Calculated properties

BEEF-vdW predicts that a (0001)-oriented Fe<sub>6</sub>Co surface (space group R-3m, #166) (film 17.0 angstroms in thickness) has a magnetic moment per atom of 2.37 μB/atom.
DFT-HSE06 gives V<sub>2</sub>PdAu<sub>5</sub> (space group I4/mmm, #139) a magnetic moment per atom of 0.79 μB/atom.
DFT-r2SCAN predicts that VIr<sub>2</sub>Te<sub>4</sub>Se<sub>2</sub> (space group Cm, #8) has a magnetic moment per atom of 0.22 μB/atom.
DFT-HSE06 predicts that L21 CrRu<sub>2</sub>Sn (remark: not the ground state) has a magnetic moment per atom of 0.53 μB/atom.
DFT-PBEsol gives Mn<sub>7</sub>FePd<sub>6</sub>Ni<sub>2</sub> (space group C2, #5) (remark: not the ground state) a magnetic moment per atom of 2.10 μB/atom.
HSE12 predicts that a (100)-oriented film of KMnF<sub>3</sub> (t ≈ 9 Å, outermost F atoms replaced with Br) has a magnetic moment per atom of 1.00 μB/atom.
DFT-HSE06 gives a (10-10)-oriented NiGaF<sub>6</sub> surface (space group R-3, #148) (film 5.6 angstroms in thickness) a magnetic moment per atom of 0.25 μB/atom.
r²SCAN+rVV10 predicts that a (100)-oriented Rb<sub>3</sub>Mn<sub>2</sub>Br<sub>7</sub> surface (space group I4/mmm, #139) (film 7.9 angstroms in thickness) (remark: not the ground state) has a magnetic moment per atom of 0.83 μB/atom.
DFT-PBEsol gives HfNbTi2O8 (space group Cmmm) a magnetic moment per atom of 0.06 μB/atom.
HISS gives MgSnCoF<sub>6</sub> (space group P312, #149) a magnetic moment per atom of 0.33 μB/atom.
SOGGA predicts that Ir<sub>2</sub>Co<sub>3</sub>PtAl<sub>2</sub> (space group Pmmm, #47) has a magnetic moment per atom of 0.60 μB/atom.
DFT-HSE06 gives a (010)-oriented MnFe<sub>6</sub>Al<sub>5</sub> surface (space group Cmmm, #65) (film 6.0 angstroms in thickness) a magnetic moment per atom of 1.49 μB/atom.
DFT-PBEsol predicts that a (110)-oriented HfTiFeIr surface (space group F-43m, #216) (film 4.4 angstroms in thickness) has a magnetic moment per atom of 0.00 μB/atom.
DFT-PBEsol predicts that ScCr<sub>2</sub>Ga<sub>4</sub> (space group I4/mmm, #139) has a magnetic moment per atom of 0.06 μB/atom.
HSE12s predicts that ZrU3S4Se4 (space group Pm) has a magnetic moment per atom of 0.50 μB/atom.
rev-vdW-DF2 predicts that Li<sub>2</sub>RuBr<sub>6</sub> (space group R-3, #148) has a magnetic moment per atom of 0.22 μB/atom.
HISS predicts that a (100)-oriented ScFe<sub>4</sub>As<sub>2</sub> surface (space group P4<sub>2</sub>/mnm, #136) (film 10.4 angstroms in thickness) has a magnetic moment per atom of 1.54 μB/atom.
HSE06+D3(BJ) predicts that a two-dimensional (2D) nanosheet of HfZrVS<sub>6</sub> (space group Cm, #8) (number of layers: 2) has a magnetic moment per atom of 0.11 μB/atom.
DFT (LDA) predicts that a (100)-oriented UPb<sub>2</sub> surface (space group Cmmm, #65) (film 6.7 angstroms in thickness) has a magnetic moment per atom of 0.38 μB/atom.
DFT (LDA) predicts that Co<sub>3</sub>CuNi (space group Cm, #8) has a magnetic moment per atom of 1.15 μB/atom.
OFR2 gives LuVO<sub>3</sub> (space group Pnma, #62) a magnetic moment per atom of 0.40 μB/atom.
DFT-HSE06 gives the (11-20) surface of Cr2TaNbC4 (space group R-3m) (7.7 Å film) a magnetic moment per atom of 0.62 μB/atom.
vdW-DF2 predicts that a (001)-oriented Cs<sub>2</sub>PuO<sub>2</sub>Cl<sub>4</sub> surface (space group C2/m, #12) (film 11.8 angstroms in thickness) has a magnetic moment per atom of 0.22 μB/atom.
WC predicts that Sc<sub>3</sub>MnN (space group R-3c, #167) has a magnetic moment per atom of 0.59 μB/atom.